DFT results

When migration of the silicon interstitial in Hf (hafnium) (No. 194) is calculated with r²SCAN (remark: not checked against measurements; activation energies built on it missed their lab check), the activation energy for migration within the (001) plane is 1.02 eV and the E$_{m}$ (3D) is 1.41 eV.
When migration of the tantalum interstitial in HfSiO$_{4}$ (hafnium orthosilicate) (No. 141) (path: the lowest for long-range travel along one line, charge +2) is calculated with HSE (remark: not checked against measurements), the diffusion energy barrier is 0.29 eV.
We ran r²SCAN on rhenium diffusion by exchange with a vacancy in C1 N1 Ti2 (No. 141) (alloy with ordered site occupancy, diffusing atom at a Ti lattice site, forming a pair with a missing Ti atom) (remark: not checked against measurements; activation energies built on it missed their lab check) and found that its E$_{m}$ along [100] is 4.41 eV, its upper-bound activation energy for migration in three dimensions is 4.93 eV and its E$_{saddle}$,max (solute hops) − E$_{min}$ (solute–vacancy pair) is 4.41 eV.
When rhodium diffusion by exchange with a vacancy in NbSi$_{2}$ (niobium disilicide) (No. 180) (occupying the Si lattice site, associated with a missing Si atom) is calculated with RPBE on r²SCAN geometries (remark: not checked against measurements; activation energies built on it missed their lab check), the E$_{m}$ along [001] is 1.06 eV, the upper-bound activation energy for migration in three dimensions is 1.32 eV and the E$_{saddle}$,max (solute hops) − E$_{min}$ (solute–vacancy pair) is 1.06 eV.